Calculated properties

AlIn2N5Y2 in R-3m, #166 by MS-PBEl → computed band gap 1.53 eV
GeHf2Nb2Si in P4mm, #99 by optB86b-vdW → computed band gap 0.00 eV
CLiNO in R-3, #148 by AM05 → computed band gap 4.98 eV
ordered Sn0.375Si0.125Ge0.5 in Cm, #8, P = 1.5 GPa by optB86b-vdW → computed band gap 0.00 eV
CdHfN2 in R-3m, #166, constrained to the MgHfN2 lattice by LDA → computed band gap 1.91 eV
Ga2O3 in R3m, #160, constrained to the Al2O3 lattice by r²SCAN → computed band gap 3.89 eV; vs measured: unstrained Ga2O3 (β, C2/m): band gap 5.0 eV
Co5Nb in Cmmm, #65 by HISS → computed band gap 0.00 eV
HfLa4 in R-3m, #166, P = 2 GPa by HSE06 → computed band gap 0.00 eV
AsBiOSr4 in I4mm, #107 by r²SCAN+D3(BJ)-ATM → computed band gap 1.45 eV
L12 Ir3Ti by HSEsol → computed band gap 0.00 eV
La3AsP in C2/m by r²SCAN+D3(BJ)-ATM → computed band gap 0.00 eV
GaAl4N5 in R3m by HSE06 → computed band gap 4.11 eV